Computed values

## wurtzite gallium nitride (P6₃mc), vacant Ga site complexed with substitutional Fe on the Ga site, ground-state structure at each charge state q
DFT-HSE06 results
remark: the spin is unsure; not checked against measurements
ε(0/-1) − E_VBM at ΔV/V = -1.5% (hydrostatic): 1.442 eV
ε(0/-1) − E_VBM at ΔV/V = +1.5% (hydrostatic): 1.440 eV
defect level E(0/-1) − Ev, (001) biaxial strain of +2%: 1.382 eV
CTL (0/-1) from the valence band edge at -1% strain, [100] uniaxial loading, most favourable orientation: 1.385 eV
CTL (0/-1) from the valence band edge at +1% strain, [100] uniaxial loading, most favourable orientation: 1.416 eV

## β-Si3N4(0001) with 6.0 NH2 and 6.0 NH per nm², adsorbed product of the step N-H* + Zr(NEtMe)4 → N-Zr(NEtMe)3* + HNEtMe, coverage 0.67 per nm²
r2SCAN on r2SCAN+rVV10 geometries results
remark: the product may have lower forms
change in the vacuum energy level from the adsorbate-free to the adsorbate-covered surface: 0.52 eV

## clean copper (111) surface, reaction Me* → CH2* + H* (ligand's decomposition on a metal; following CH4 → Me* + H), in-plane supercell area 0.88 nm²
transition-state theory on rev-vdW-DF2//r2SCAN+rVV10 results
base-10 logarithm of the barrier-crossing rate constant in s⁻¹ at 100 °C: -3.3
base-10 logarithm of the barrier-crossing rate constant in s⁻¹ at 200 °C: 0.1
base-10 logarithm of the barrier-crossing rate constant in s⁻¹ at 300 °C: 2.4
base-10 logarithm of the barrier-crossing rate constant in s⁻¹ at 400 °C: 4.0

## (101)-oriented α-cristobalite SiO₂ with a single-silanol surface concentration of 4.9 × 10¹⁴ cm⁻², O atom (in CHNiO2; bonded to C and Ni; one of 2 alike) of the adsorbed product of the step O-Ni(C5H5)* + HCOOH → O-Ni(O2CH)* + CpH (earlier: NiCp2 binds at O-H and loses Cp as CpH), at a coverage of 0.61/nm²
PBEsol ΔSCF on r2SCAN+rVV10 geometries results
remark: not checked against measurements; the product may have lower forms
O 1s core-level shift (CLS) from the line of O bound to C in gas-phase HCOOH: -0.92 eV